## MoCu₃ (Pmmm, No. 47)
DFT (PBEsol) results
lowest optical phonon at the zone centre (negative if imaginary): 93.89 cm⁻¹

## NbW3 (Immm), at 4 GPa
SevenNet-0 (machine-learned potential) results
lowest optical phonon at the zone centre (negative if imaginary): 80.45 cm⁻¹

## ZrAuZn₄ (P6/mmm, No. 191)
hybrid DFT (HSE06) results
lowest optical phonon at the zone centre (negative if imaginary): 63.08 cm⁻¹

## WOBr3 (C2/m), -1% uniaxial strain along [100]
rVV10 results
lowest optical phonon at the zone centre (negative if imaginary): 35.43 cm⁻¹

## ZrTe₂S₆ (C2/m, No. 12), (001) plane strained biaxially by -3%
rVV10 results
lowest optical phonon at the zone centre (negative if imaginary): 36.93 cm⁻¹

## double perovskite Sr₂AlTaO₆ (Fm3̄m, No. 225), +3% (110) biaxial strain, out-of-plane dimension fixed
DFT (r2SCAN) results
lowest optical phonon at the zone centre (negative if imaginary): 52.86 cm⁻¹
mean electronic relative permittivity: 4.009
long-wavelength refractive index (mean over directions): 2.002

## NiCo₅ (P2/m, No. 10), keeping the NiCu₅ lattice
EAM (force field) results
lowest optical phonon at the zone centre (negative if imaginary): 103.8 cm⁻¹

## SnCl3 (C2/m), at 4 GPa
rVV10 results
remark: doubtful: the cells may differ in a second way, such as a distortion that only some of them made, so their differences needn't come from the stated change
lowest optical phonon at the zone centre (negative if imaginary): 25.21 cm⁻¹

## Cd₄MgSe₂Te₃ (R3m, No. 160)
DFT (r2SCAN) results
lowest optical phonon at the zone centre (negative if imaginary): 22.20 cm⁻¹
mean lattice thermal conductivity at 300 K: 3.886 W/(m K)
lattice thermal conductivity across the c axis at 300 K: 4.313 W/(m K)
mean lattice thermal conductivity at 300 K with a single isotope of each element: 3.952 W/(m K)

## Li2MgHgBi2 (P-4m2)
DFT (PBEsol) results
lowest optical phonon at the zone centre (negative if imaginary): 20.19 cm⁻¹

## Ba₄PI₄Br (C2/m, No. 12)
DFT (r2SCAN) results
lowest optical phonon at the zone centre (negative if imaginary): 18.50 cm⁻¹
mean electronic relative permittivity: 3.775
long-wavelength refractive index (mean over directions): 1.943

## TiPtZn (P3̄m1, No. 164)
DFT (PBEsol) results
lowest optical phonon at the zone centre (negative if imaginary): 57.11 cm⁻¹

## NbZrTa₂Si₂ (I4mm, No. 107)
DFT (r2SCAN) results
lowest optical phonon at the zone centre (negative if imaginary): 122.9 cm⁻¹

## HgZn2SeTe2 (Imm2), +0.5% uniaxial strain along [010]
DFT (PBEsol) results
lowest optical phonon at the zone centre (negative if imaginary): 28.84 cm⁻¹

## TaNbMo₄ (P3̄m1, No. 164)
DFT (PBEsol) results
lowest optical phonon at the zone centre (negative if imaginary): 161.2 cm⁻¹

## BeCu2GeTe4 (I-42m)
PET-OMAD-S (machine-learned potential) results
lowest optical phonon at the zone centre (negative if imaginary): 63.12 cm⁻¹

## SnGe₂Si₅ (Pmm2, No. 25)
hybrid DFT (HSE06) results
lowest optical phonon at the zone centre (negative if imaginary): 75.73 cm⁻¹

## Al₃VO₄Cl₄ (Fmm2, No. 42)
rVV10 results
lowest optical phonon at the zone centre (negative if imaginary): 109.3 cm⁻¹

## SbClBr₂ (P1, No. 1)
rVV10 results
remark: doubtful: it relaxed to a cell whose proportions differ from the given one's by over 8%
lowest optical phonon at the zone centre (negative if imaginary): 40.35 cm⁻¹

## FePtP (P4/nmm, No. 129)
hybrid DFT (HSE06) results
lowest optical phonon at the zone centre (negative if imaginary): 44.21 cm⁻¹

## ZnLa2VO6 (R-3)
hybrid DFT (HSE06) results
lowest optical phonon at the zone centre (negative if imaginary): -242.6 cm⁻¹

## BaCaPd₂Al₄ (Amm2, No. 38)
PET-OMAD-S (machine-learned potential) results
lowest optical phonon at the zone centre (negative if imaginary): 79.91 cm⁻¹

## ZnInAsTe (R3m, No. 160)
DFT (PBEsol) results
lowest optical phonon at the zone centre (negative if imaginary): 39.73 cm⁻¹

## Fe₃Al (Fm3̄m, No. 225), (111) plane strained biaxially by +1.2%
PET-OMat-S (machine-learned potential) results
lowest optical phonon at the zone centre (negative if imaginary): 188.3 cm⁻¹

## SrZrPd₂ (P4/mmm, No. 123), (001) plane strained biaxially by -1%
PET-OMAD-S (machine-learned potential) results
lowest optical phonon at the zone centre (negative if imaginary): 69.19 cm⁻¹

## LaCuOTe (P4/nmm)
SevenNet-0 (machine-learned potential) results
lowest optical phonon at the zone centre (negative if imaginary): -47.93 cm⁻¹

## Nb₅Cr (Cmmm, No. 65), (010) plane strained biaxially by -3.6%
DFT (PBEsol) results
lowest optical phonon at the zone centre (negative if imaginary): 119.2 cm⁻¹

## Pt4Si3Ge (Pm), -3% uniaxial strain along [001]
PET-MAD-S 1.6 (machine-learned potential) results
lowest optical phonon at the zone centre (negative if imaginary): -35.05 cm⁻¹

## V2GaC (P63/mmc), +3.6% uniaxial strain along [11-20], other dimensions held
PET-OMat-S (machine-learned potential) results
lowest optical phonon at the zone centre (negative if imaginary): 95.25 cm⁻¹

## Ta2FeCoNi4 (Cmmm)
EAM (force field) results
lowest optical phonon at the zone centre (negative if imaginary): 90.96 cm⁻¹

## Lu₂TeS (R3m, No. 160)
DFT (PBEsol) results
lowest optical phonon at the zone centre (negative if imaginary): 104.8 cm⁻¹

## CdZn₂HgSeTe₃ (Cm, No. 8), (001) plane strained biaxially by -1%
Stillinger-Weber (force field) results
lowest optical phonon at the zone centre (negative if imaginary): 58.37 cm⁻¹